Computed values

* ferroelectric lithium niobate [R3c], Ba substituting for Nb (Ba_Nb): HSE06 hybrid DFT nearest-neighbor Ba-O distance (charge state +3) 2.54 Å, Ba off-site displacement, q = +3 0.36 Å, nearest-neighbor Ba-O distance (charge state +1) 2.39 Å, Ba off-site displacement, q = +1 0.42 Å, nearest-neighbor Ba-O distance (charge state -1) 2.41 Å, Ba off-site displacement, q = -1 0.57 Å
* acid hydrolysis of the Si–N bond in the silicon nitride cluster model SiF3-NHSiH3 by H3O⁺ in aqueous solution, 6 further explicit waters, etchant at 1 mol/L, associative path: ωB97M-V/C-PCM//B3LYP-D4 (remark: this method missed its lab check; ωB97M-V's Si-N barriers are far below those from measured etch rates) overall free-energy barrier ΔG‡ (25 °C, largest climb from the reactants or any earlier minimum) 46.2 kJ mol⁻¹, log10 of the per-bond transition state theory rate in s⁻¹ at 25 °C in 1 M etchant 4.7
* magnesium aluminate spinel, Ta interstitial defect (Ta_i): r2SCAN meta-GGA Bader charge of the Ta atom in charge state -1 -0.53 e
* argutite (germanium dioxide), Al substituting for Ge (Al_Ge), net spin 1 μB at charge 0 and 0 μB at charge -1: HISS (remark: such values missed their lab check) effective phonon energy ħΩ in charge state 0, along the 0/-1 configuration coordinate 41 meV, relaxation energy in charge state -1, from the equilibrium geometry of charge state 0 1.60 eV, Huang–Rhys S of the final charge state -1 after a vertical transition at the geometry of charge state 0 32, effective phonon energy ħΩ in charge state -1, along the 0/-1 configuration coordinate 45 meV, emission bandwidth at 0 K for electron capture by a center of charge 0 0.67 eV
* ZrSiO4 (zirconium silicate) [I4_1/amd], Cl hopping between interstitial positions, path: the lowest for long-range travel along one line, charge +1: DFT (PBEsol) (remark: a rival form or path lies close; not checked against measurements) lowest principal value of the migration dipole tensor, P_saddle − ⟨P_ground⟩ with the ground state averaged over its orientations (positive when it dilates the lattice) -5.8 eV, ΔP2 (ΔP1 ≤ ΔP2 ≤ ΔP3), principal values of the saddle-point elastic dipole minus the orientation-averaged ground-state dipole, positive = expansive 0.0 eV, ΔP_max, largest principal elastic dipole of the transition state after subtracting the orientation-averaged ground-state dipole (positive for dilatation of the crystal) 17.1 eV
* a 4-atom Pt cluster on W(110), with half a layer of O in threefold hollows (2×1), lowest form found, unreacted with the surface: DFT (PBEsol) (remark: the same calculation in r2SCAN+rVV10 missed its lab check; a larger cell may hold a lower, longer shape; rests on an intact structure that is metastable against reacting with the surface; the program warned about an electronic state) mean adsorption energy per atom relative to free atoms (positive = exothermic) 5.75 eV
* oxygen interstitial near the heterointerface of an amorphous Al2O3 film on amorphous SiO2, 2.0 Å into the amorphous Al2O3 from interface 1, bonded to 3 Al at charge +2, bonded to 4 Al at charge -2: r2SCAN meta-GGA (remark: one site in one model; includes a wider rearrangement of the stack; the defect moves or rebonds away from this site; not converged with the cell's size; an unsure charge correction; the same calculation in HSE06 missed its lab check) effective correlation energy U (negative for negative-U behavior), charge state -1 -0.52 eV
* reaction Pt(MeCp)(CH3)3(g) + CH3CH2OH(g) → Pt(s) + cyclo[C(CH2)CHCHCHCH](g) + CH3CHO(g) + 3 CH4(g): RPBE//rev-vdW-DF2 (remark: this method missed its lab check, putting depositions too far uphill) E_elec(products) − E_elec(reactants) -1.53 eV, Gibbs free energy of reaction at 200 °C and 1 bar partial pressure of each gas -3.65 eV, Gibbs free energy of reaction at 300 °C and 1 bar partial pressure of each gas -4.04 eV, Gibbs free energy of reaction at 400 °C and 1 bar partial pressure of each gas -4.42 eV
* bare TiN(100), surface Ti atom (bonded to 5 N, and to W of the adsorbate; level with the adsorbate-free surface's top heavy atom) beside the adsorbed product of the step W(CO)6 → W(CO)5* + CO*, coverage 0.86 per nm²: r²SCAN on r²SCAN+rVV10 geometries (remark: the program warned about the relaxation's electronic state; the product may have lower forms) ground-state partial charge on Ti from Bader analysis 1.83 e, net Bader charge of the core-ionized titanium atom, core-hole charge included 1.45 e
* molybdenum (211) surface, bare before adsorption, with 2.1 × 10¹⁴ Br atoms/cm² adsorbed, reaction Br(g) → Br(surface), 0.97 nm² cell: r²SCAN+rVV10 (remark: this method missed its lab check; its electronic state is in doubt; r2SCAN+rVV10's magnetism here may be an artefact) mean reaction energy between zero coverage and this coverage -4.49 eV
* diffusion of the pair of substitutional Cl and a vacancy on Si sites along the Σ11 (113)[1-10] symmetric tilt grain boundary in fluorite NiSi2: DFT (PBEsol) (remark: not checked against measurements) ΔE_seg (reference: same defect in bulk NiSi2, negative = segregation favored) -1.07 eV
* zb-AlN:Ga,Gd with Ga on 16.7% and Gd on 16.7% of cation sites, stress-free, one quasi-random Al32Ga8Gd8N48 cell: DFT (PBEsol) (remark: not checked against measurements; sensitive to the k-mesh or electronic state) ΔE relative to wurtzite 41.8 meV per formula unit
* wurtzite ZnO doped with 33.3% Co on the cation sites, stress-free, one quasi-random Zn32Co16O48 cell: r²SCAN+rVV10 (remark: an electronic state is unsure) effective CN of Zn 4.0, mean bond distance of Zn to its bonded neighbours 1.965 Å, effective CN of Co 4.0, mean bond distance of Co to its bonded neighbours 1.969 Å, effective CN of O 4.0, mean bond distance of O to its bonded neighbours 1.966 Å
* the aqueous cleavage of the Si-Ge bond of SiH2(GeH3)-GeH3 (a cluster model of SiGe) by F⁻, 1 further explicit water, etchant at 1 mol/L, associative path: ωB97M-V/SMD//B3LYP-D4 (remark: this method missed its lab check; the change with temperature is unreliable; with so few waters the barrier may be far off; ωB97M-V's barriers for Ge and SiGe are far above those from measured etch rates) overall free-energy barrier ΔG‡ (80 °C, largest climb from the reactants or any earlier minimum) 47.4 kJ mol⁻¹, log10 of the per-bond transition state theory rate in s⁻¹ at 80 °C in 1 M etchant 5.9
* NiSi [Pnma], free-standing 1.28 nm thick (100) film, 20 atomic layers, both faces Si-terminated and cut 0.87 Å above the next Ni layer, with 5.4 O atoms/nm² adsorbed in an ordered layer on the top face, 300 K, current along [001]: RPBE on rescaled r²SCAN geometries (remark: not checked against measurements) width-normalized ballistic conductance at ΔEF = -0.2 eV 5.32 G₀/nm, width-normalized ballistic conductance at ΔEF = -0.1 eV 5.08 G₀/nm, width-normalized ballistic conductance at ΔEF = +0.1 eV 4.81 G₀/nm, width-normalized ballistic conductance at ΔEF = +0.2 eV 5.04 G₀/nm
* Al(CH3)2 adsorbed on Al-terminated Al3Ti(110) precovered with 17.9 Ti per nm², 1.4 nm² cell: rev-vdW-DF2 (remark: the surface itself rearranges; the program warned about an electronic state; the layer rearranges into a lower form than its reference) adsorption-induced work function change -0.15 eV, top harmonic vibrational frequency of the adsorbed species 2973 cm-1
* hydroxylated hexagonal La2O3(0001), with 10.0 OH per nm², surface O atom (bonded to H and 2 La, and to Si of the adsorbate; donating an H bond to Cl; 0.3 Å above the adsorbate-free surface's top heavy atom; one of 2 alike) beside reacted SiH2Cl2 (split into SiH2 (on O) and 2 × Cl (on La)), coverage 0.83 per nm²: r²SCAN on r²SCAN+rVV10 geometries (remark: one of several forms of this termination; the surface is metastable, as it has a lower form; other products may be lower; a little less sure, as it converged slowly) net Bader charge of the core-ionized oxygen atom, core-hole charge included -0.90 e
* 3C-SiC crystal (F-43m) with 1.5×10²¹ selenium atoms per cubic centimeter incorporated on 3.12% of its silicon sites, periodic array of neutral dopants, at the undoped r2SCAN lattice, site symmetry -43m, no spin-orbit coupling: HSE06 on r²SCAN geometries (remark: not checked against measurements; another form is close in energy, and other methods may prefer it) rigid-band Fermi level above the CBM of the pristine host at the same electron density 0.983 eV, rigid-band density of states at the Fermi level of the undoped host at the same electron concentration 5.4e+21 per eV per cm³
* alpha-Ti [P63/mmc], He migration by the interstitial mechanism, path: the lowest for long-range travel: DFT (PBEsol) (remark: a rival form or path lies close; this method missed its lab check) migration volume (positive if pressure raises the barrier) 0.2 Å3, strain derivative of the migration barrier for biaxial strain in the (001) plane (tensile positive) -1 meV/%, minimum strain derivative of the migration barrier over orientations, uniaxial stress along [100] (tensile strain positive) -28 meV/%, largest (most positive) strain coefficient of the migration energy among orientations, under uniaxial tension along [100] 14 meV/%
* indium gallium oxide (amorphous, 1 In per 5 Ga), Ga atom (bonded to 5 O; 3.00 Å from the defect) at an O vacancy holding two H (charge 0; as two H on metals; the missing O was bonded to 1 In and 2 Ga; nearest metals Ga at 2.0 Å, In at 2.0 Å, Ga at 2.4 Å, Ga at 3.0 Å and Ga at 3.2 Å): r2SCAN meta-GGA (remark: such values missed their lab check; a learned potential made the glass) ⁷¹Ga quadrupole coupling C_Q (eQV_zz/h) 42.4 MHz, electric field gradient asymmetry parameter 0.64
* zinc-blende GeSi, C interstitial defect (C_i), ordered model, charge +1, 1 unpaired electron, no free-carrier scattering: r²SCAN + T-matrix and Boltzmann transport (remark: this method missed its lab check on dopants that give free carriers; leaves out scattering by the defect's spin or reorientation; the real, disordered material conducts heat much less well) lattice thermal conductivity (LTC) with 1 × 10^17 defects/cm^3 at T = 300 K 127 W m-1 K-1, phonon heat conductivity for 1 × 10¹⁸ defects per cubic centimetre at 300 K 121 W m-1 K-1, lattice thermal conductivity κl (300 K, 1e19 defects/cm³) 92.6 W m-1 K-1, phononic thermal conductivity at 300 K with 1 × 10²⁰ defects per cubic centimeter 45.8 W m-1 K-1, phonon thermal conductivity at 300 K and a defect density of 1 × 10²¹ cm⁻³ 17.0 W m-1 K-1
* regular Si atom (as a self-trapping site) near the interface of amorphous SiO2 on amorphous InGaZnO4, 0.1 Å into the amorphous InGaZnO4 from interface 2, at a site bonded to 4 O, Fermi level at the VBM of amorphous InGaZnO4: r2SCAN meta-GGA (remark: one site in one model; not checked against measurements) formation energy of the 0 charge state from the as-built neutral site 0.00 eV
* layered hexagonal (held flat) GaN with Mg on 16.7% of the cation sites and Ta on 8.33% of the cation sites, stress-free, one quasi-random Ga36Mg8Ta4N48 cell: r2SCAN meta-GGA (remark: not checked against measurements) ΔE relative to wurtzite 329.5 meV per formula unit
* Si2Cl6* → SiCl2SiCl3* + Cl* elementary reaction on Si-terminated PtSi ((011) facet, axes b < a < c) with an Si precoverage of 15.8 per nm², 1.58 nm² cell: rev-vdW-DF2 (remark: this method missed its lab check on clean surfaces' barriers; the search may have missed a lower arrangement of the layer; DFT didn't follow the whole path) forward barrier Ea,fwd, referenced to the adsorbed reactant 0.47 eV, apparent activation energy relative to the gas-phase reactant -0.12 eV
* gaseous CoFCl(tmeda), name: chlorofluoro(tetramethylethylenediamine)cobalt: ωB97X-D3(BJ) zero-point energy correction 6.300 eV
* aqueous-phase reaction of two molecules of HF with the low-k SiCOH model cluster Si(OH)2F–CH3 that breaks the Si–C bond, 3 further explicit waters, etchant at 1 mol/L, its parts already together, associative path: r²SCAN-D4/SMD//B3LYP-D4 (remark: this method missed its lab check) ΔG of the reactant complex vs. separated reactants (25 °C) 13.5 kJ mol⁻¹, Gibbs free energy of the first transition state (Si-F bond formation) relative to the separated reactants at 25 °C 49.3 kJ mol⁻¹, ΔG for forming the first intermediate, an adduct, from the separate reactants at 25 °C 31.1 kJ mol⁻¹, ΔG(TS2) vs. separated reactants (Si–F formation, 2 H transfers, 25 °C) 86.3 kJ mol⁻¹, Gibbs free energy of the second intermediate (adduct) relative to the separated reactants at 25 °C 30.2 kJ mol⁻¹, relative Gibbs free energy G_rel of TS3 versus separated reactants, Si-C bond breaking and H transfer, 25 °C 125.9 kJ mol⁻¹
* amorphous In-Ga-Zn oxide (In:Ga:Zn = 2:1:2), O atom (bonded to 1 In and 2 Zn; 2.99 Å from the defect) at an O vacancy (charge 0; the missing O was bonded to 2 In and 1 Zn; nearest metals In at 1.9 Å, Zn at 2.3 Å, Zn at 2.6 Å, In at 2.7 Å and Zn at 3.2 Å): LAK on r²SCAN geometries (remark: such values missed their lab check; a learned potential made the glass; it may ionize in a larger cell) C_Q (e²qQ/h) of ¹⁷O 4.79 MHz
* crystalline InGaZnO4 (R3m) at a substitutional Y doping level of 1.4×10²¹/cm³ (Zn-site fraction 11.1%), crystal with Ga and Zn in separate layers, periodic array of neutral dopants, at the undoped r2SCAN lattice, no spin-orbit coupling: LAK on r²SCAN geometries (remark: not checked against measurements) Fermi level position above the CBM (pristine host, same electron density, compensating jellium) 1.312 eV
* Zn2SnO4 (P4122) with Ta on 25% of the Sn sites (3.1×10²¹ cm⁻³), periodic array of neutral dopants, at the undoped r2SCAN lattice, no spin-orbit coupling: r2SCAN meta-GGA (remark: the same calculation in HSE06 missed its lab check; the mass is rough, as the band is strongly mixed) optical m* for n-type carriers 0.761 m_0, intraband plasma frequency 2.36 eV
* one Nb atom on a substrate-free 1H-MoSe2 single layer with an isolated Se vacancy in the upper atomic plane of Se: rev-vdW-DF2 on r²SCAN+rVV10 geometries (remark: not checked against measurements; from below, a trap on the path costs more to leave; the highest hop lies on one face, not in the crossing; assumes that the spin changes freely) Ea for penetration of the sheet from above, from the landing site 3.90 eV, ΔE‡ for upward passage through the sheet, relative to the landing site on the lower face 0.57 eV
* non-crystalline As2Se3, reaction Se-Se + H2O → Se-OH + H-Se of one molecule with one Se-Se bond, at one 2.31 Å bond picked as typical, with the attacked Se bonded to 1 Se and 1 As, and the leaving Se to 1 Se and 1 As at an angle of 103° to the bond: r²SCAN+rVV10 (remark: not checked against measurements; a learned potential made the glass) energy of the pre-reaction complex relative to the gas-phase molecule and the bare glass -0.53 eV
* indium zinc oxide (amorphous, 1 In per 1 Zn), In atom (bonded to 5 O; 3.39 Å from the defect) at interstitial H (charge -1; as H on metal; nearest metals In at 1.9 Å, Zn at 2.0 Å, In at 2.2 Å, In at 3.0 Å and In at 3.4 Å): r2SCAN meta-GGA (remark: not checked against measurements; a learned potential made the glass; usually not the lowest form at this charge; includes a lasting rearrangement of the glass; without the cell's charged background, about 0.2 eV higher per unit of positive charge; with the core hole its sign may differ) ΔEB(In 1s, initial state) with respect to the pristine-film In average -0.35 eV, ΔEB(In 1s, initial state) with respect to the same site in the defect-free cell -0.26 eV